## interface model of monoclinic HfO₂(001) on a-SiO₂, Hf atom (bonded to 6 O at 2.02 to 2.64 Å and 1 Si at 2.69 Å; 1.9 Å from the defect's centre; 1.1 Å into the monoclinic HfO2 from the interface) at an O vacancy (charge -1; spin moment 1 μB; 0.6 Å into the amorphous SiO2 from the interface) in a stack
HSE06 ΔSCF results
remark: atoms' shifts narrowly missed their lab check; one small model of the interface; the mean of any spin-split line; the frozen core made Hf's shifts 21% too large in test molecules
defect-induced shift in the Hf 4f binding energy of the same atom: -2.07 eV